Calculated properties

AM05 run on monoclinic Mn2V2C3 (#12) finished: D(E) averaged from about 0.2 eV below to about 0.2 eV above E_F = 0.760 states/eV per atom, spin polarisation in the vicinity of the Fermi level = 16.15 %, maximum local spin moment = 1.944 μ_B
LDA (VWN) run on Hf4C3O (Cmmm) finished: D(E) averaged from about 0.2 eV below to about 0.2 eV above E_F = 0.227 states/eV per atom